| Formula | Space group | Method | Result |
|---|---|---|---|
| MoSb4Ti | Cm, no. 8 | DFT (r2SCAN) | mean Bader basin volume (Ti) 11.3 Å³; mean Bader basin volume (Mo) 17.1 Å³; mean Bader basin volume (Sb) 25.9 Å³ |
| Cu5Au4Zn2 | P2/m | DFT (r2SCAN) | mean Bader basin volume (Cu) 12.1 Å³; mean Bader basin volume (Au) 18.7 Å³; mean Bader basin volume (Zn) 11.3 Å³ |
| N6Ti4Zr | Cmcm, no. 63 | DFT (r2SCAN) | mean Bader basin volume (Zr) 10.4 Å³; mean Bader basin volume (Ti) 7.5 Å³; mean Bader basin volume (N) 11.8 Å³ |
| Au9BaPd3 | C2/m, no. 12 | DFT (r2SCAN) | mean Bader basin volume (Ba) 22.9 Å³; mean Bader basin volume (Pd) 16.0 Å³; mean Bader basin volume (Au) 19.6 Å³ |
| BaS3Ti | Cc, no. 9 | DFT (r2SCAN) | mean Bader basin volume (Ba) 26.6 Å³; mean Bader basin volume (Ti) 8.8 Å³; mean Bader basin volume (S) 27.7 Å³ |
| C12H12N8NiO | P-1 | r²SCAN+rVV10 | mean Bader basin volume (Ni) 11.0 Å³; mean Bader basin volume (C) 11.1 Å³; mean Bader basin volume (O) 20.3 Å³; mean Bader basin volume (N) 13.6 Å³; mean Bader basin volume (H) 5.3 Å³ |
| OsPa4Rh3 | Pmm2, no. 25 | DFT (r2SCAN) | mean Bader basin volume (Pa) 20.6 Å³; mean Bader basin volume (Os) 23.1 Å³; mean Bader basin volume (Rh) 21.4 Å³ |
| CaF11Pd2 | I4/mcm, no. 140 | DFT (r2SCAN) | mean Bader basin volume (Ca) 11.9 Å³; mean Bader basin volume (Pd) 10.1 Å³; mean Bader basin volume (F) 14.0 Å³ |
| MgNSc2Ti | P4/mmm, no. 123 | DFT (r2SCAN) | mean Bader basin volume (Sc) 14.1 Å³; mean Bader basin volume (Mg) 15.0 Å³; mean Bader basin volume (Ti) 27.0 Å³; mean Bader basin volume (N) 14.7 Å³ |
| Bi5Ca8P | I-4, no. 82 | r²SCAN+rVV10 | mean Bader basin volume (Ca) 15.5 Å³; mean Bader basin volume (Bi) 51.2 Å³; mean Bader basin volume (P) 41.4 Å³ |
| LiPF6 | R-3 | DFT (r2SCAN) | mean Bader basin volume (Li) 3.0 Å³; mean Bader basin volume (P) 2.1 Å³; mean Bader basin volume (F) 13.4 Å³ |
| CuPd5Y6 | Cmmm, no. 65 | DFT (r2SCAN) | mean Bader basin volume (Y) 15.7 Å³; mean Bader basin volume (Pd) 27.6 Å³; mean Bader basin volume (Cu) 23.5 Å³ |
| dzharkenite (FeSe2) | - | DFT (r2SCAN) | mean Bader basin volume (Fe) 10.5 Å³; mean Bader basin volume (Se) 18.8 Å³ |
| BaO8RhS2 | P-1, no. 2 | DFT (r2SCAN) | mean Bader basin volume (Ba) 25.2 Å³; mean Bader basin volume (Rh) 15.1 Å³; mean Bader basin volume (S) 3.6 Å³; mean Bader basin volume (O) 15.1 Å³ |
| C6H6BBrO2 | P-1, no. 2 | r²SCAN+rVV10 | mean Bader basin volume (C) 11.6 Å³; mean Bader basin volume (H) 5.1 Å³; mean Bader basin volume (B) 2.1 Å³; mean Bader basin volume (O) 17.0 Å³; mean Bader basin volume (Br) 35.7 Å³ |
| Br6CsNaW | P-31c, no. 163 | r²SCAN+U+rVV10 | mean Bader basin volume (Cs) 39.5 Å³; mean Bader basin volume (Na) 9.4 Å³; mean Bader basin volume (W) 14.5 Å³; mean Bader basin volume (Br) 40.1 Å³ |
| AuCuGa2Te4 | I-4, no. 82 | r²SCAN+rVV10 | mean Bader basin volume (Cu) 16.9 Å³; mean Bader basin volume (Au) 28.6 Å³; mean Bader basin volume (Ga) 18.3 Å³; mean Bader basin volume (Te) 35.9 Å³ |
| AgTe6Tl3U2 | C2/m, no. 12 | r²SCAN+rVV10 | mean Bader basin volume (Tl) 31.8 Å³; mean Bader basin volume (Ag) 22.2 Å³; mean Bader basin volume (U) 22.9 Å³; mean Bader basin volume (Te) 40.0 Å³ |
| CsGeO2RbS | C2/m, no. 12 | DFT (r2SCAN) | mean Bader basin volume (Cs) 36.9 Å³; mean Bader basin volume (Rb) 27.6 Å³; mean Bader basin volume (Ge) 10.2 Å³; mean Bader basin volume (O) 19.1 Å³; mean Bader basin volume (S) 35.9 Å³ |
| Ti2Mn2Co2GeSi | P-4m2 | DFT (r2SCAN) | mean Bader basin volume (Ti) 8.8 Å³; mean Bader basin volume (Mn) 11.8 Å³; mean Bader basin volume (Co) 12.6 Å³; mean Bader basin volume (Ge) 14.2 Å³; mean Bader basin volume (Si) 13.1 Å³ |
| Y10Sn4C3 | I4/mmm | DFT (r2SCAN) | mean Bader basin volume (Y) 17.1 Å³; mean Bader basin volume (Sn) 47.1 Å³; mean Bader basin volume (C) 18.9 Å³ |
| As2K3Pt2Rb | Pm, no. 6 | r²SCAN+rVV10 | mean Bader basin volume (Rb) 26.4 Å³; mean Bader basin volume (K) 21.4 Å³; mean Bader basin volume (Pt) 30.5 Å³; mean Bader basin volume (As) 33.4 Å³ |
| AsCdISr | R-3m, no. 166 | r²SCAN+rVV10 | mean Bader basin volume (Sr) 19.7 Å³; mean Bader basin volume (Cd) 22.2 Å³; mean Bader basin volume (As) 33.0 Å³; mean Bader basin volume (I) 53.2 Å³ |
| HfV4W | F-43m, no. 216 | DFT (r2SCAN) | mean Bader basin volume (Hf) 14.2 Å³; mean Bader basin volume (V) 13.1 Å³; mean Bader basin volume (W) 23.3 Å³ |
| Ba2Ga4Pd3Zn | P-4m2, no. 115 | DFT (r2SCAN) | mean Bader basin volume (Ba) 25.2 Å³; mean Bader basin volume (Pd) 23.8 Å³; mean Bader basin volume (Zn) 18.2 Å³; mean Bader basin volume (Ga) 18.6 Å³ |
| C2FrNiO6 | R-3, no. 148 | r²SCAN+U | mean Bader basin volume (Fr) 41.6 Å³; mean Bader basin volume (Ni) 8.5 Å³; mean Bader basin volume (C) 3.1 Å³; mean Bader basin volume (O) 14.2 Å³ |
| Cu2GaS3 | Cc | DFT (r2SCAN) | mean Bader basin volume (Cu) 13.2 Å³; mean Bader basin volume (Ga) 12.5 Å³; mean Bader basin volume (S) 23.4 Å³ |
| F5Gd3OS | Pm, no. 6 | DFT (r2SCAN) | mean Bader basin volume (Gd) 14.0 Å³; mean Bader basin volume (O) 12.3 Å³; mean Bader basin volume (S) 24.6 Å³; mean Bader basin volume (F) 12.8 Å³ |
| C10H12Cu2N10O2 | P21/c | r²SCAN+rVV10 | mean Bader basin volume (Cu) 10.8 Å³; mean Bader basin volume (C) 7.0 Å³; mean Bader basin volume (O) 15.8 Å³; mean Bader basin volume (N) 16.0 Å³; mean Bader basin volume (H) 5.2 Å³ |
| Sc2Zn2Zr3 | R3m, no. 160 | DFT (r2SCAN) | mean Bader basin volume (Sc) 13.2 Å³; mean Bader basin volume (Zr) 23.0 Å³; mean Bader basin volume (Zn) 24.8 Å³ |
| CsNpO6Pb | Imma, no. 74 | DFT (r2SCAN) | mean Bader basin volume (Cs) 40.7 Å³; mean Bader basin volume (Pb) 14.2 Å³; mean Bader basin volume (Np) 13.2 Å³; mean Bader basin volume (O) 16.5 Å³ |
| Na2PmAcSe4 | P2/m | r²SCAN+rVV10 | mean Bader basin volume (Na) 9.9 Å³; mean Bader basin volume (Pm) 19.6 Å³; mean Bader basin volume (Ac) 25.1 Å³; mean Bader basin volume (Se) 40.4 Å³ |